First-principles data

1. ordered Hf₀.₈Zr₀.₂N (I4/m), dilute limit of Ta doping: DFT-r2SCAN heat of solution of Ta -0.42 eV, heat of solution of Ta at saturation 0.54 eV, change of volume by one atom of Ta -3.1 Å³
2. NTi₃ (R3̄c), dilute limit of Ta doping: DFT-r2SCAN heat of solution of Ta 0.30 eV, heat of solution of Ta at saturation 0.30 eV, change of volume by one atom of Ta 1.2 Å³
3. Hf3GaC2 (P63/mmc), dilute Ta solute: DFT-r2SCAN heat of solution of Ta -0.76 eV, heat of solution of Ta at saturation -0.11 eV, change of volume by one atom of Ta -3.7 Å³
4. W7Mo (Im-3m), dilute Ta solute: DFT-r2SCAN heat of solution of Ta -0.55 eV, heat of solution of Ta at saturation 0.06 eV, change of volume by one atom of Ta 1.6 Å³
5. CHf₆N₅ (C2/m), dilute limit of Ta doping: DFT-r2SCAN heat of solution of Ta -0.52 eV, heat of solution of Ta at saturation 0.50 eV, change of volume by one atom of Ta -2.1 Å³
6. GaN₄Ti₈ (I4/m), dilute limit of Ta doping: DFT-r2SCAN heat of solution of Ta -0.21 eV, heat of solution of Ta at saturation -0.21 eV, change of volume by one atom of Ta 3.0 Å³
7. Hf8C4N (R-3m), dilute Ta solute: DFT-r2SCAN heat of solution of Ta 0.30 eV, heat of solution of Ta at saturation 0.30 eV, change of volume by one atom of Ta -3.3 Å³
8. CHfTi (C2/m), dilute limit of Ta doping: DFT-r2SCAN heat of solution of Ta 0.16 eV, heat of solution of Ta at saturation 0.16 eV, change of volume by one atom of Ta -3.5 Å³
9. HfTi5N5 (C2/m), dilute Ta solute: DFT-r2SCAN heat of solution of Ta 0.44 eV, heat of solution of Ta at saturation 0.44 eV, change of volume by one atom of Ta 1.2 Å³